Simulation summary

r²SCAN+rVV10 gives WSeTe in R3m (remark: doubtful: it includes the strain energy of another functional's geometry) a ΔHf of -0.30 eV per atom.

SCAN gives ordered Hf0.75Ti0.25O2 in I-42m (remark: doubtful: it includes the strain energy of another functional's geometry) a ΔHf of -3.76 eV per atom.

MACE-MPA-0 (machine-learned potential) gives 3R-MoSSe in R3m (remark: doubtful: it includes the strain energy of another functional's geometry) a ΔHf of -0.74 eV per atom.

DFT (PBEsol) predicts that Sn2CGe in P3m1 (remark: doubtful: it includes the strain energy of another functional's geometry) has a ΔHf of 0.66 eV per atom.

PBE+D3(BJ) predicts that YTaBr8 in P2 has a ΔHf of -1.49 eV per atom.

MACE-MPA-0 (machine-learned potential) gives Mn2Fe2Co in Cm a ΔHf of 0.05 eV per atom.

DFT (PBEsol) predicts that HfVB2 in Pmn21 has a ΔHf of -0.75 eV per atom.

DFT (PBEsol) gives Fe2CoNi in Pmmm (remark: doubtful: it includes the strain energy of another functional's geometry) a ΔHf of 0.02 eV per atom.

rev-vdW-DF2 gives ScNbS2Se2 in P3m1 (remark: doubtful: it includes the strain energy of another functional's geometry) a ΔHf of -1.11 eV per atom.

DFT (PBE) gives HfSiO4 in P63mc a ΔHf of -2.97 eV per atom. Measurements on HfSiO4 (hafnon (zircon structure), I41/amd) find a formation enthalpy of -2050.6 kJ/mol, or -3.5422 eV/atom (298 K, drop solution calorimetry).

MACE-MPA-0 (machine-learned potential) gives RbFe2Bi2 in I4/mmm a ΔHf of 0.17 eV per atom.

WC gives ordered Mg0.5Zn0.5SnO2 in Cmmm a ΔHf of -1.34 eV per atom.

DFT (PBE) predicts that Ba2LaTaO6 in C2/m (remark: doubtful: it includes the strain energy of another functional's geometry) has a ΔHf of -3.20 eV per atom.

SevenNet-l3i5 (machine-learned potential) predicts that K2PbPCl in Cmmm (remark: doubtful: it relaxed to a cell whose proportions differ from the given one's by over 8%) has a ΔHf of -0.67 eV per atom.

DFT (PBE) gives ordered Cd0.4Hg0.2Zn0.4S in R3m a ΔHf of -0.57 eV per atom.

DFT-LDA predicts that ScBC in P63/mmc (remark: doubtful: it includes the strain energy of another functional's geometry) has a ΔHf of -0.76 eV per atom.

PBE+SOC predicts that matlockite (PbFCl) has a ΔHf of -1.70 eV per atom. In the lab, it shows a formation enthalpy of -534 kJ/mol (tetragonal).

DFT-LDA gives TiSn3S7Se in Cm (remark: doubtful: it includes the strain energy of another functional's geometry) a ΔHf of -0.66 eV per atom.

WC gives Pd2AuSn2 in P3m1 (remark: doubtful: it includes the strain energy of another functional's geometry) a ΔHf of -0.36 eV per atom.

DFT (r2SCAN) gives epsilon-FeSi-type NiSi a ΔHf of -0.37 eV per atom. In the lab, NiSi (Pnma) shows a formation enthalpy of -89.6 kJ/mol (298 K).

SCAN predicts that NbWS2Se2 in Pm (remark: doubtful: it includes the strain energy of another functional's geometry) has a ΔHf of -0.84 eV per atom.

DFT (PBEsol) gives α-quartz SiO2 in P3121 a ΔHf of -2.85 eV per atom. When SiO2 (P3121) is measured, the formation enthalpy is -911 kJ/mol (α-quartz, 298 K).

DFT (PBEsol) gives CuAl2O4 in Fd-3m a ΔHf of -2.32 eV per atom. In experiments on it, the formation enthalpy is -1823 kJ/mol (298 K).

PBE+D3(BJ) predicts that In3GaTeSe3 in Cm has a ΔHf of -0.43 eV per atom.

revPBE+D3 predicts that ZnSiO3 in R32 has a ΔHf of -2.08 eV per atom. Experimentally, ZnSiO3 (phase not stated) has a formation enthalpy of -1260 kJ/mol, or -2.612 eV/atom (298 K).

DFT (PBE) gives chalcopyrite-type ZnGeP2 a ΔHf of -0.23 eV per atom. Experiment gives it a formation enthalpy of -96.7 kJ/mol.

rev-vdW-DF2 gives WMoSe3Te in Pmn21 (remark: doubtful: it includes the strain energy of another functional's geometry) a ΔHf of -0.48 eV per atom.

DFT (PBEsol) gives Pt2GeSi in Pmc21 a ΔHf of -0.60 eV per atom.

PET-OMat-S (machine-learned potential) gives Mg4Zn3CdTe8 in R3m a ΔHf of -0.66 eV per atom.

WC predicts that ordered In0.25Ga0.75As0.75Sb0.25 in Cm (remark: doubtful: it includes the strain energy of another functional's geometry) has a ΔHf of -0.21 eV per atom.

PBE+D3(BJ) predicts that a free-standing 2D crystal of Sb4As3Br3 in C2/m (1 layer) has a ΔHf of -0.16 eV per atom.

PET-MAD-S 1.6+D3(BJ) (machine-learned potential) gives a sheet of Sn4S7Se in Pm (1 layer) a ΔHf of -0.51 eV per atom.